Calculated properties

## Co, (0001) thin film, with a thickness of about 14 Å
PBE results
a-axis lattice constant: 2.491 angstrom
average nearest-neighbor distance ⟨d<sub>NN</sub>⟩: 2.440 angstrom
distance between the outermost atomic planes: 11.97 angstrom